Within our DFT code (PBEsol), SiC: 4H-SiC with 3 Cl and 1 Si added, in charge state +2, structure 4984c3 is found to have an energy change from the start of 2.32 eV. Within HSE06, GeWO4 [P213] is found to have a calculated minimum direct band gap of 4.82 eV. Within HSE06, kawazulite (Bi2Te2Se) is found to have a calculated minimum direct band gap of 0.76 eV. Experimentally, it has a band gap of 0.29 eV (maximum of Bi2Te3-Bi2Se3 solid solutions, near this composition). Within r2SCAN, ZnMo8Sb [P4mm] is found to have a total magnetic moment per atom of 0.00 μ_B/atom. HfO2: polar orthorhombic HfO2 with 1 O, 1 Y and 2 H added, and 1 Hf removed, in charge state +1, structure 28480a was studied in our DFT code (PBEsol), where its energy change from the start equals -0.54 eV. Within HSE06, Tm2LiAsS2 [P-3m1] (remark: 4f moments left out) is found to have a total magnetic moment per atom of 0.00 μ_B/atom. Within r2SCAN, RuCeGe(001) [P4/nmm] is found to have an E_surf of 0.56 J/m^2. Hf4CS(101) [Pnma] was studied in r2SCAN, where its work function equals 3.87 eV. GaNa3F6(0001) [R3] was studied in r2SCAN, where its E_surf equals 0.46 J/m^2. Rb2O [P-3m1] was studied in HSE06+D3, where its calculated minimum direct band gap equals 2.71 eV, its calculated density equals 3.96 g/cm^3 and its E_hull (compound itself excluded from the hull) equals 66 meV per atom. Experiment gives Rb2O (cubic, Fm-3m) a density of 4 g/cm³ (298 K). Within r2SCAN+rVV10, Ba3IrC [Pmmm] is found to have a maximum local magnetic moment of 0.13 Bohr magnetons, a magnetization of 0.07 T, an absolute spin polarisation at the Fermi level of 1 % and a FM stabilisation energy against the most favourable competing order of 147 meV per magnetic atom. Within VASP (RPBE), Pt/Ru(0001) with an interlayer of Pd (110 °C) is found to have an ε_d − E_F of -2.08 eV, a minimum exchange energy with the second layer of -0.05 eV, a stretching frequency ν(M–CO) at the on-top site of 479 1/cm, a temperature of desorption of 364 K and a CO coverage θ of 0.25 ML.